* ZrTaSn2Se8 (P2/m), neutral Zr interstitial, 36-atom cell: r²SCAN+D3(BJ) largest atomic shift in the host crystal 0.301 Å
* Hf2NiSi2 (C2/m), neutral H interstitial, 30-atom cell: r2SCAN meta-GGA largest atomic shift in the host crystal 0.069 Å
* Y3Zr3TaN8 (R-3m), neutral Ta interstitial, 60-atom cell: r2SCAN meta-GGA largest atomic shift in the host crystal 0.308 Å
* orthorhombic magnesium cadmium zinc telluride MgCdZn4Te6 (Pmm2), neutral Te self-interstitial, supercell size: 24 atoms: r2SCAN meta-GGA largest atomic shift in the host crystal 1.464 Å
* monoclinic PdTe2O5 (C2/c), neutral O self-interstitial, supercell size: 32 atoms: HSE06 hybrid DFT largest atomic shift in the host crystal 0.510 Å
* monoclinic Hg2TeBr3 (P21/c), neutral interstitial Li, supercell size: 24 atoms: r²SCAN+D3(BJ) largest atomic shift in the host crystal 1.423 Å
* tetragonal intermetallic Ti4Fe5Al (P4/mmm), neutral Ti vacancy (14-fold site), supercell size: 40 atoms: r2SCAN meta-GGA largest atomic shift in the host crystal 0.139 Å
* orthorhombic CaLaCuSe2Te (Cmcm), neutral antisite Cu on the Te sublattice, supercell size: 36 atoms: r2SCAN meta-GGA largest atomic shift in the host crystal 0.190 Å
* tetragonal intermetallic La5Zn3 (P4/mmm), neutral Zn self-interstitial, supercell size: 32 atoms: r2SCAN meta-GGA largest atomic shift in the host crystal 0.864 Å
* HfZrAsP (R3m), neutral N interstitial, 28-atom cell: r2SCAN meta-GGA largest atomic shift in the host crystal 0.319 Å
* hexagonal Hf4GeC2S (P-6m2), neutral C self-interstitial, supercell size: 32 atoms: r2SCAN meta-GGA largest atomic shift in the host crystal 0.057 Å
* triclinic CrZnSF5 (P1), neutral F vacancy (site 8 of 10), supercell size: 32 atoms: HSE06 hybrid DFT largest atomic shift in the host crystal 2.421 Å